Simulation summary

| formula | space group | system | expt. | functional | calculated band gap [eV] |
|---|---|---|---|---|---|
| Y2TaNbO8 | C2 | - | - | revTPSS | 3.8 |
| NiCuAl | Imm2 | - | - | GGA-PBEsol | 0.0 |
| Al4As3Sb | Pmm2 | - | - | GW (G0W0 from PBE) | 1.5 |
| In₂GaAl₂As₅ | R3m | (112̄0) surface plane, 8.3 Å film | - | GGA-PBEsol | 1.1 |
| 4Hb-TaSe2 | P63/mmc | - | TaSe2 (phase not stated): band gap 0 eV (a metal, no gap) | rev-vdW-DF2 | 0.0 |
| CdHgTe2 | - | (11-20) film, about 7 Å thick ({110} on the underlying cubic axes), with Se for the outermost Te | - | HSE06@PBE | 1.3 |
| GeSi2N4 | P21/m | - | - | PBE0@PBE | 6.0 |
| Tl2TiF6 | P-3m1 | - | - | HSE03 | 4.6 |
| Ga₄TeSe₂S | P2/m | - | - | PBE0@PBE | 2.1 |
| SnGeSbGaTe5 | P3m1 | - | - | rev-vdW-DF2 | 0.0 |
| wurtzite AlAs | P63mc | (10-10) surface, 10.5 Å film | bulk AlAs (F-43m): band gap 2.16 eV (298 K) | HSE06@PBE | 2.3 |
| BN | Fmm2 | sheet, 5 layers | BN (hexagonal, P63/mmc): band gap 5.9 eV (monolayer, 298 K, approximate value) | HSE06@PBE | 5.6 |